TM predicts that ZrMoN (space group P4/nmm) (uniaxial strain ε = +1% along [110]) has a density of states within about 0.2 eV of the Fermi energy of 0.426 states/eV per atom.